| crystal | space group | case | functional | remark | result |
|---|---|---|---|---|---|
| tetragonal Pt2Ta2Sr | I4/mmm, no. 139 | - | PBEsol | - | B_0 126 GPa |
| trigonal Ga2LaSi2 | P-3m1, no. 164 | - | HSE06 | - | calculated energy gap 0.00 eV |
| orthorhombic Zn2CdCaS4 | Amm2, no. 38 | - | PBEsol | - | volume 23.0 Å^3/atom |
| rhombohedral La2AsTe | R3m, no. 160 | - | PBEsol | - | wavenumber of the lowest-lying optical phonon at the Brillouin zone centre (negative if imaginary) 98.03 cm^-1; 300 K lattice-scattering resistivity in the basal plane 43.19 uOhm cm; e-ph resistivity at 300 K (I ∥ c) 161.6 uOhm cm; electron-phonon coupling constant λ 0.314; electronic MFP λ_e (T = 300 K) 4.604 nm |
| tetragonal CrNb3 | P4/mmm, no. 123 | - | RPA@r²SCAN | - | enthalpy of formation 0.05 eV/atom |
| cubic ordered Hg0.25Zn0.75Se | P-43m, no. 215 | lattice fixed to that of HgZn3S4 | B3LYP+SOC | - | wavenumber of the lowest-lying optical phonon at the Brillouin zone centre (negative if imaginary) 27.32 cm^-1 |
| tetragonal In2MgGeN4 | I-42m, no. 121 | - | HISS | - | volume 13.3 Å^3/atom |
| hexagonal NbV3Hf2N6 | P-6m2, no. 187 | - | r²SCAN | - | calculated energy gap 0.00 eV |
| orthorhombic CuCoTi | Cmcm, no. 63 | - | HSE06 | - | wavenumber of the lowest-lying optical phonon at the Brillouin zone centre (negative if imaginary) 81.78 cm^-1 |
| monoclinic Ni5CoRu4 | P2/m, no. 10 | - | rVV10 | doubtful: it includes the strain energy of another functional's geometry | mixing enthalpy with respect to R-3m Ru2Co3 and R-3m Ru2Ni3 2.299 meV atom⁻¹ |
| hexagonal In2ZnPt | P63/mmc, no. 194 | - | PET-OMAD-S (machine-learned potential) | doubtful: the cell is unstable against strain in DFT | second-order elastic constant C44 2.89 GPa; ν (Hill average) 0.462 |
| BaAuSi | P-6m2 | - | LDA | - | enthalpy of formation -0.64 eV/atom |
| SnSi5 | Imm2 | -1.5% uniaxial strain along [001] | PBEsol | - | a 3.978 Å; b lattice parameter 11.93 Å; lattice parameter c 5.535 Å; density 3.275 g/cm3; average nearest-neighbor distance ⟨d_NN⟩ 2.377 Å; minimum distance from Sn to its nearest neighbors 2.541 Å |
| BaSr2ZrSn2O9 | P3m1 | - | mTASK | doubtful | hole conductivity effective mass (directional harmonic mean) 1.214 mₑ |
| VHf2S3Se3 | P3m1 | - | optB88-vdW | doubtful: it includes the strain energy of another functional's geometry | enthalpy of formation -1.34 eV/atom |
| rhombohedral ordered Ba0.5Ca0.5S | R-3m, no. 166 | - | TASK | - | calculated direct band gap 3.924 eV |
| Mo5S2Se6Te2 | P3m1 | on the lattice of Hf5S2Se6Te2 | HSE06 | - | magnetic moment per atom 0.53 Bohr magnetons per atom |
| Sr2PdPtGe6 | Amm2 | - | PET-OMAD-S (machine-learned potential) | - | wavenumber of the lowest-lying optical phonon at the Brillouin zone centre (negative if imaginary) 46.30 cm^-1 |
| tetragonal PbZnP2 | I-42d, no. 122 | +3% isotropic strain within the (001) plane | PET-OMat-S+D3(BJ) (machine-learned potential) | - | total energy per atom referenced to zero strain 10.52 meV atom⁻¹; ⟨σ_∥⟩ (tension positive) 2.312 GPa |
| trigonal Al8YCa3 | P3m1, no. 156 | - | r²SCAN+SOC | - | calculated energy gap 0.00 eV |
| tetragonal ZnMg2O3 | P42/mmc, no. 131 | - | PBEsol+D3(BJ) | - | calculated direct band gap 2.094 eV |
| Ba6Co2NiGe3 | Cm | - | PBEsol | - | magnetic moment per atom 0.13 Bohr magnetons per atom |
| rhombohedral CrSbF6 | R-3, no. 148 | applied [1-100]–[0001] shear of +3% | PBEsol+DMFT | - | calculated energy gap 3.28 eV |
| Na2Pt | Fm-3m | - | HSE06 | - | density 5.092 g/cm3; average nearest-neighbor distance ⟨d_NN⟩ 2.945 Å; a 6.800 Å; average distance from the Na site to its 4 nearest neighbors 2.945 Å |